Simulation summary

Pb6S3SeTe2 [C2/m] (+1% biaxial strain in the (100) plane, other dimensions held) was studied in DFT (PBE) (remark: doubtful), where its orientationally averaged effective hole mass (harmonic average) equals 0.155 m0. PdCoGeSi [P4mm] was studied in SevenNet-l3i5 (machine-learned potential) (remark: doubtful: it relaxed to a cell whose proportions differ from the given one's by over 8%), where its enthalpy of formation equals -0.25 eV atom⁻¹.